Calculated properties

DFT (LDA) predicts that S3 Sr1 Y2 in P-3m1, no. 164 has a density of states within about 0.4 eV of the Fermi level of 0.324 states/eV per atom. SOGGA gives Pt2AgGa in P4/mmm a density of states within about 0.4 eV of the Fermi level of 0.261 states/eV per atom. DFT-r2SCAN predicts that Cs4 Ir1 O2 S2 in P-1, no. 2 has a bulk modulus of 21 GPa. DFT-r2SCAN predicts that the (101) surface of FeIn2Se4 in I-42m (15.4 Å film) has an ionization energy of 5.2 eV.